crystal & space group & system & functional & E_surf [J/m2] \\
\hline
Sr5Sn2Bi(001) & I4/mcm, tetragonal & - & GGA-PBEsol & 0.52 \\
V3Si(130) & P4_2/n, tetragonal & - & r²SCAN & 2.41 \\
Mg4Te3S(122) & Pmm2, orthorhombic & - & r²SCAN+rVV10 & 0.50 \\
LiCu15Cd8Si8Se24S8(010) & P1, triclinic & - & r²SCAN & 0.50 \\
Ti6Pd7Al16 & Fm-3m & (110) surface & r²SCAN+rVV10 & 1.84 \\
Ta6Ga5(0001) & P6_3/mmc, hexagonal & - & r²SCAN & 2.23 \\
YPd3Ga2(0001) & P6_3/mmc, hexagonal & - & r²SCAN & 1.32 \\
Na2TaNiSe4 & C2/c & (10-3) surface & r²SCAN+rVV10 & 0.27 \\